Simulation summary

Calculations on Sn2MoNb5 (space group P-4m2) with HSE06 yield a heat of formation of -0.25 eV/atom.

With optB88-vdW, we obtain for the (110) surface of Rb2Te5 (space group C2/m) (13.5 Å film) an electron affinity (EA) of 2.89 eV.

With r²SCAN+SOC, we obtain for Sc2RuBi (space group P4/mmm) a volume per atom of 21.1 Å³ per atom.

With r²SCAN+rVV10, we obtain for the (110) surface of CoNaF3 (space group Cmcm) (11.4 Å slab) a VBM depth below vacuum of 5.13 eV.

Calculations on Mg8Al4Ta4SeN15 (space group P1) with HISS yield a calculated largest eigenvalue gap in the neighborhood of the Fermi level of 3.237 eV, a calculated energy gap between occupied and unoccupied states of 1.527 eV and a largest single-site spin moment (m_max) of 0.354 Bohr magnetons.

Calculations on AuPd2Zr (space group I4/mmm) with EAM (force field) yield a bulk modulus of 155 GPa.

Calculations on P_S in FeSeS (space group P2_1/c) (substitution level 1/8) with r2SCAN yield a calculated largest eigenvalue gap in the neighborhood of the Fermi level of 0.382 eV and a calculated energy gap between occupied and unoccupied states of 0.382 eV.

Calculations on I substituting for Te (site 3 of 3) in ZrMoSeTe3 (space group P3m1) (1 in 12) with r²SCAN+rVV10 yield an energy of substitution of -0.70 eV.

With PBEsol, we obtain for the (100) surface of WNbTaSi6 (space group Fmm2) (4.6 Å slab) a surface energy of 2.25 J/m^2.

Calculations on F substituting for Cl in KLiPdCl6 (space group P312) (1 in 36) with HSE06 yield a calculated largest eigenvalue gap in the neighborhood of the Fermi level of 2.735 eV and a calculated energy gap between occupied and unoccupied states of 2.735 eV.

Calculations on the (110) surface of EuCrO4 (space group I41/amd) (7.7 Å film) with HISS yield an electron affinity (EA) of 5.55 eV.

Calculations on neutral V_Cu in Cu2MoTi5 (space group I4/mmm) (32-atom supercell) with r2SCAN yield a density of electronic states g(E) within roughly 0.4 eV on either side of the Fermi level of 1.273 states/eV per atom.

With r²SCAN+D4, we obtain for a 2D sheet of Sb2SSeTe (space group Cm) (1-layer-thick film) (remark: doubtful) an electron affinity (EA) of 4.80 eV.

With HSE06, we obtain for the (10-10) surface of Nb10Ge7 (space group P-31m) (13.4 Å film) a work function of 4.64 eV.

Calculations on Cu_Mo in MoLa2O6 (space group I4_1/acd) (substitution level 1/4) with PBEsol yield an energy of substitution of 11.33 eV.

Calculations on the (11-20) surface of SnPbMgSe3 (space group P3m1) (6.2 Å slab) with revTPSS (remark: doubtful: it includes the strain energy of another functional's geometry) yield a surface energy of 0.50 J/m^2.

Calculations on the (10-10) surface of SnGe (space group P6_3/mmc) (11.2-Å-thick slab passivated with hydrogen) with optB88-vdW yield a VBM depth below vacuum of 4.30 eV.

Calculations on Al4Ag6Ni5Cu (space group Fmm2) with r²SCAN+rVV10 (remark: doubtful: it includes the strain energy of another functional's geometry) yield a mixing energy relative to Cu3Ag3Al2 and Ni3Ag3Al2 in the Pmm2 structure of -5.504 meV per atom.

Calculations on Cd_Pd (site 2 of 3) in In2Cu3Pd3 (space group Pmmm) (substitution level 1/12) with HSE06 yield an energy of substitution of 1.75 eV.

Calculations on Bi_Sn in SnCdNa2Br6 (space group R3) (substitution level 1/4) with HSE06 yield a calculated largest eigenvalue gap in the neighborhood of the Fermi level of 2.505 eV and a calculated energy gap between occupied and unoccupied states of 0.000 eV.

With PBEsol, we obtain for the (10-10) surface of Sn5Mg (space group P-62m) (19.7 Å slab) a surface energy of 0.44 J/m^2.

With SCAN, we obtain for the (100) surface of Ag2MgSiTe4 (space group I-42m) (15.7 Å slab) (remark: doubtful: it includes the strain energy of another functional's geometry) a surface energy of 0.47 J/m^2.

With r²SCAN+SOC, we obtain for Cd_In in BiInK2Br6 (space group R3) (substitution level 1/4) (remark: doubtful) an energy of substitution of 0.30 eV.

Calculations on Sb_Se in BiKSeTe (space group R3m) (substitution level 1/7) with PBEsol (remark: doubtful: the moment doesn't fit the electron count, so bands are partly filled on this k-mesh) yield a cell spin magnetic moment of 0.533 Bohr magnetons and a largest single-site spin moment (m_max) of 0.138 Bohr magnetons.